Calculated properties

## second intermediate in the aqueous cleavage of the Si-O bond of Si(OH)F2-OSi(OH)3 (a cluster model of SiO2) by HF with HCl, 3 further explicit waters, etchant at 1 mol/L, its parts already together, associative path; at this point: adduct
ωB97M-V/SMD//B3LYP-D4 results
Wiberg bond order between the central Si and the leaving O: 0.42
IAO atomic charge at the Si centre: 2.04 e
IAO charge q(O) of the leaving atom: -0.88 e

## the second transition state in the aqueous cleavage of the Si-O bond of SiF3-OSiH3 (a cluster model of SiO2) by acid hydrolysis with H3O⁺, 6 further explicit waters, etchant at 1 mol/L, associative path; at this point: H transfer
ωB97M-V/SMD//B3LYP-D4 results
Wiberg bond order between the central Si and the leaving O: 0.72
IAO atomic charge at the Si centre: 2.01 e
IAO charge q(O) of the leaving atom: -1.02 e

## the second transition state in the aqueous cleavage of the Si-O bond of Si(OH)3-OSi(NH2)3 (a cluster model of silicon oxynitride) by HF with H3O⁺, 3 further explicit waters, etchant at 1 mol/L, its parts already together, associative path; at this point: Si-O breaks and H transfer
ωB97M-V/SMD//B3LYP-D4 results
Wiberg bond order between the central Si and the leaving O: 0.28
IAO atomic charge at the Si centre: 1.93 e
IAO charge q(O) of the leaving atom: -0.92 e

## first transition state in the aqueous cleavage of the Si-O bond of SiF3-OAl(OH)3⁻ (a cluster model of a silicate of Al) by HF2⁻, 3 further explicit waters, etchant at 1 mol/L, associative path; at this point: Si-F forms
ωB97M-V/SMD//B3LYP-D4 results
remark: continuum solvation is poor at so high a charge
Wiberg bond order between the central Si and the leaving O: 0.87
IAO atomic charge at the Si centre: 2.08 e
IAO charge q(O) of the leaving atom: -1.06 e
Wiberg bond index of the forming Si–F bond: 0.13

## intermediate formed during Si–O scission of the SiO2 model cluster SiF3-OSi(OH)3 by aqueous HF, no further explicit waters, etchant at 1 mol/L, associative path; at this point: adduct
ωB97M-V/SMD//B3LYP-D4 results
Wiberg bond order between the central Si and the leaving O: 0.35
IAO atomic charge at the Si centre: 2.12 e
IAO charge q(O) of the leaving atom: -0.83 e

## second intermediate in the aqueous cleavage of the Si-O bond of Si(OH)2-O in the ring Si(OH)2O(SiH2O)2 (a cluster model of strained SiO2) by HF with HCl, 3 further explicit waters, etchant at 1 mol/L, its parts already together, associative path; at this point: adduct
ωB97M-V/SMD//B3LYP-D4 results
Wiberg bond order between the central Si and the leaving O: 0.51
IAO atomic charge at the Si centre: 1.92 e
IAO charge q(O) of the leaving atom: -1.00 e
Wiberg bond order of the new Si–F bond: 0.49

## earliest intermediate in the hydrolysis under H3O⁺ acid of the Si-O bond joining Si(OSiH3)F2 to OSiH3 (a SiO2 cluster model) in water, 1 further explicit water, etchant at 1 mol/L, associative path; at this point: adduct
ωB97M-V/SMD//B3LYP-D4 results
Wiberg bond order between the central Si and the leaving O: 0.74
IAO atomic charge at the Si centre: 2.01 e
IAO charge q(O) of the leaving atom: -1.02 e

## the second transition state in the aqueous cleavage of the Si-O bond of SiF3-OSi(OH)3 (a cluster model of SiO2) by HF, 4 further explicit waters, etchant at 1 mol/L, associative path; at this point: Si-O forms
ωB97M-V/SMD//B3LYP-D4 results
Wiberg bond order between the central Si and the leaving O: 0.63
IAO atomic charge at the Si centre: 2.03 e
IAO charge q(O) of the leaving atom: -1.03 e
Wiberg bond index of the forming Si–O bond: 0.09

## first intermediate in the aqueous cleavage of the Si-O bond of Si(NH2)(OH)2-OSiH3 (a cluster model of silicon oxynitride) by HF with HCl, 3 further explicit waters, etchant at 1 mol/L, its parts already together, associative path; at this point: adduct
ωB97M-V/SMD//B3LYP-D4 results
Wiberg bond order between the central Si and the leaving O: 0.69
IAO atomic charge at the Si centre: 1.91 e
IAO charge q(O) of the leaving atom: -1.03 e
Wiberg bond order of the new Si–F bond: 0.51

## the first intermediate in the aqueous cleavage of the Si-O bond of Si(OH)2F-OSiH3 (a cluster model of SiO2) by water, 1 further explicit water, in pure water, associative path; at this point: adduct
ωB97M-V/SMD//B3LYP-D4 results
Wiberg bond order between the central Si and the leaving O: 0.68
IAO atomic charge at the Si centre: 1.93 e
IAO charge q(O) of the leaving atom: -1.03 e

## the first transition state in the aqueous cleavage of the Si-O bond of Si(C6H5)(OH)2-OSiH3 (a cluster model of a low-k film or a silane's monolayer) by acid hydrolysis with H3O⁺, 3 further explicit waters, etchant at 1 mol/L, associative path; at this point: Si-O forms and H transfer
ωB97M-V/SMD//B3LYP-D4 results
Wiberg bond order between the central Si and the leaving O: 0.47
IAO atomic charge at the Si centre: 1.78 e
IAO charge q(O) of the leaving atom: -0.90 e
Wiberg bond index of the forming Si–O bond: 0.32

## third intermediate in the aqueous cleavage of the Si-O bond of Si(OH)3-OGa(OH)2(H2O) (a cluster model of a silicate of Ga) by HF with H3O⁺, 3 further explicit waters, etchant at 1 mol/L, its parts already together, associative path; at this point: adduct
ωB97M-V/SMD//B3LYP-D4 results
Wiberg bond order between the central Si and the leaving O: 0.60